Calculated properties

formula, space group, system, theory, remark, result
rhombohedral BaTiO3, R3m, Cu on Ba's site, r2SCAN with HSE06 band edges, this method missed its lab check on levels, "zero-phonon transition energy for electron capture by the q = +1 defect 2.39 eV; Franck-Condon shift dFC for capture of an electron by a center of charge +1 0.97 eV; average phonon energy ⟨ħω⟩ for electron trapping at a defect of charge +1 69 meV; lower limit on the Huang–Rhys factor for electron capture by a center of charge +1 14.1; classical NMP barrier (e⁻ capture, initial charge state +1) 0.52 eV; full width at half maximum of the emission band at room temperature for electron capture at charge +1 0.65 eV"
PF2⁺ + Br + 2e⁻ channel in electron ionization of gaseous PF2Br, -, -, PBE0-D3(BJ)//ωB97X-D3(BJ), not checked against measurements, thermochemical threshold at 0 K 12.00 eV
isolated neutral Mn–Ga diatomic system, -, "lowest-energy state found, classical scattering from the repulsive branch, as a function of c.m. collision energy", scalar-relativistic ωB97M-V, not checked against measurements, MTCS at 100 eV 3.60 Å²; MTCS at 300 eV 2.18 Å²; MTCS at 1000 eV 1.12 Å²; MTCS at 3000 eV 0.578 Å²
aqueous Si-N bond scission in Si(NHSiH3)3-NH2 (a cluster representing silicon nitride) by HF in the presence of H3O⁺, -, "microsolvated by 3 additional H2O, c(preassociated etchant) = 1 mol/L, associative path", LC-ωPBE-D3(BJ)/SMD//B3LYP-D4, this method missed its lab check; the change with temperature is unreliable; ωB97M-V's Si-N barriers are far below those from measured etch rates, log10 of the per-bond transition state theory rate in s⁻¹ at 80 °C with 1 M preformed etchant complex 6.2
IrO2Br⁻ + Br dissociation channel of electron attachment to an isolated IrO2Br2 molecule, -, -, r2SCAN-D4//ωB97X-D3(BJ), not checked against measurements, thermochemical threshold at 0 K -1.23 eV
interfacial P in the Ru(0001)/N-TiN(111) coincidence interface (N-terminated TiN), -, "solute at the most open of the Ru sites, 1.01 nm² of interface per solute, matching 16:13 surface unit cells, rotated 13.9°, TiN at 0.3% and 0.3% strain", r2SCAN meta-GGA, "not checked against measurements; an idealized interface, with no sites tried inside the TiN", E_seg vs. substitutional solute in bulk Ru (E_seg < 0: segregation favored) -0.23 eV
4H-carborundum, P63mc, "calcium incorporated on the silicon sublattice (CaSi), site 2a, first shell 4 × C at 1.88 Å on average, in the dopant's best-case growth limit, with Ca at -0.63 eV and Si at -0.56 eV versus their elemental reference phases", r2SCAN with HSE06 band edges, not converged with the cell's size; not checked against measurements, defect formation energy at the valence band maximum (q = +1) 5.07 eV; defect formation energy at the valence band maximum (q = 0) 5.84 eV; defect formation energy at the valence band maximum (q = -1) 7.12 eV; defect formation energy at the valence band maximum (q = -2) 8.86 eV; energy of defect formation with the Fermi level at the gap centre 5.55 eV
free-standing graphene sheet with one He atom on it and a V6 pore (one missing hexagon) whose 6 edge atoms are replaced by N, -, -, rev-vdW-DF2 on r2SCAN+rVV10 geometries, "r2SCAN+rVV10 missed its lab check on the few such cases measured; partly strain, at r2SCAN+rVV10's lattice constant", permeation transition-state energy relative to the gas phase 0.080 eV; energy barrier Eb for crossing the membrane from the physisorption well 0.105 eV
polar o-Hf0.5Zr0.5O2(001) (space group Pca2_1) between NbN(001) electrodes in short circuit, -, "8 cation planes thick, ordered alloy, rock-salt NbN strained to fit the film, abrupt single-domain model, polarization counted from cubic fluorite, at the interface that the polarization points toward", r2SCAN+rVV10, not checked against measurements; the electrode is strained by up to 6.6%; the film became distorted at an interface, interlayer spacing between the last cation layer of the film and the first electrode layer 2.47 angstrom; rumpling of the electrode's first atomic plane 0.42 angstrom; QTAIM charge per unit area on the closer half of the electrode -0.40 e/nm²; Bader atomic charge averaged over the film's outermost O atoms -1.34 e; height of the film's outermost O atom relative to its last cation plane 0.55 angstrom
ferroelectric Pca2_1 HfO2(001) film sandwiched between O-terminated RuO2(100) electrodes under short-circuit conditions, -, "8 cation planes thick, rutile RuO2 strained to fit the film, abrupt single-domain model, polarization counted from cubic fluorite, at the interface that the polarization points toward", r2SCAN+rVV10, not checked against measurements; an electrode reconstructed; the film reconstructed here, surface density of contacts between the film's O and the electrode's Ru 8.9 per nm²; shortest contact distance between film O and electrode Ru atoms 1.85 angstrom; average O(film)–Ru(electrode) bond length 2.07 angstrom; surface density of contacts between the film's Hf and the electrode's O 11.5 per nm²; shortest contact distance between film Hf and electrode O atoms 2.03 angstrom; average Hf(film)–O(electrode) bond length 2.12 angstrom
"polar orthorhombic (Pca21) Hf0.5Zr0.5O2 with La on 6.25% of the cation sites, Ga on 6.25% of the cation sites and compensating vacancies on 3.12% of the O sites", -, "stress-free, one quasi-random Hf14Zr14La2Ga2O62 cell", r2SCAN+rVV10, not checked against measurements, cell parameter a 5.261 angstrom; lattice constant b 5.041 angstrom; cell length c 5.111 angstrom
reaction Rh(acac)(cod)(g) + 24 H2O(g) → Rh(s) + 13 CO2(g) + 67/2 H2(g), -, "acac: acetylacetonate, cod: 1,5-cyclooctadiene", optB88-vdW//rev-vdW-DF2, "this method missed its lab check, putting depositions too far uphill", "ΔE_elec of reaction 11.00 eV; thermodynamic driving force as ΔG of reaction at 200 °C, each gas at 1 bar -6.43 eV; thermodynamic driving force as ΔG of reaction at 300 °C, each gas at 1 bar -8.81 eV; thermodynamic driving force as ΔG of reaction at 400 °C, each gas at 1 bar -11.27 eV"
cubic aluminium arsenide, -, "arsenic vacancy defect complexed with the hydrogen interstitial (Vac_As–H_i), most stable configuration of each charge state", r2SCAN meta-GGA, not checked against measurements, "ε(+2/0) − Ev 0.65 eV; d(ET − EV)/dp, +2/0 level -77 meV/GPa; pressure coefficient of the energy separation from the (+2/0) level up to the CBM 57 meV/GPa"
amorphous indium gallium zinc oxide with an atomic ratio of In:Ga:Zn = 3:1:2, -, "O atom (bonded to 3 In at 2.09 to 2.18 Å), non-defective cell, melt-quench realization 5", HSE06 on r2SCAN geometries, such values missed their lab check; a learned potential made the glass, ¹⁷O quadrupolar coupling constant C_Q 3.52 MHz
Rh3Te2, Cmcm, "r2SCAN structure, axes a < c < b", LAK, -, "ballistic-limit conductance per cross-sectional area, current crossing the (001) plane 0.391 ×10¹⁵ S/m²; ballistic-limit conductance per cross-sectional area, current crossing the (100) plane 0.644 ×10¹⁵ S/m²; ballistic-limit conductance per cross-sectional area, current crossing the (010) plane 0.387 ×10¹⁵ S/m²; ballistic-limit conductance per cross-sectional area, current crossing the (110) plane 0.623 ×10¹⁵ S/m²; ballistic-limit conductance per cross-sectional area, current crossing the (101) plane 0.593 ×10¹⁵ S/m²; ballistic-limit conductance per cross-sectional area, current crossing the (011) plane 0.384 ×10¹⁵ S/m²"
polar o-phase (Pca21) ZrO2 (100) film with 6 layers of metal ions and vacuum on both sides, -, "polar axis c, 1×2 cell, bare, doped with 1 Si for Zr per 51 Å² cell, dopants in the middle layers", r2SCAN on r2SCAN+rVV10 geometries, not checked against measurements; includes the doped film's leaving its phase, dissolution energy of SiO2 (α-cristobalite) with formation of monoclinic ZrO2 0.263 eV per Si; magnitude of the change in the vacuum-level step ΔE_vac due to doping 0.03 eV